Simulation summary

Ir(111)-(2×2) with 0.25 ML of O in fcc sites, surface Ir atom (bonded to 9 Ir, and to Si of the adsorbate; 1.2 Å below the adsorbate-free surface's top heavy atom) beside intact adsorbed SiCl2, adsorbate coverage of 0.98 per nm² | RPBE ΔSCF on r2SCAN+rVV10 geometries (remark: its lab check passed, but had no case like this; a bond of the surface opens) | core-level Ir 4f7/2 binding energy (from the Fermi level, calibrated to one measured line): 60.57 eV | core-level Ir 4f7/2 binding-energy shift (relative to the substrate's own line): -0.23 eV